| crystal | symmetry | case | functional | result |
|---|---|---|---|---|
| β-Si₃N₄ | - | Nb substituting for Si, total spin moment of 0 μB in the +1 charge state and 1 μB in the 0 charge state | HISS | configuration-coordinate difference ΔQ between the q = +1 and q = 0 equilibrium geometries 1.20 amu^½ Å; ΔR_max between charge states +1 and 0 0.09 angstrom |
| monoclinic HfO₂ | P2₁/c | In substituting for Hf neighboring a vacancy on the O sublattice, 3-coordinate O site, mean O–Hf bond length 2.08 Å, spin-only moments 0 μB (charge -1) and 1 μB (charge -2) | HSE | configuration-coordinate difference ΔQ between the q = -1 and q = -2 equilibrium geometries 2.35 amu^½ Å; ΔR_max between charge states -1 and -2 0.14 angstrom |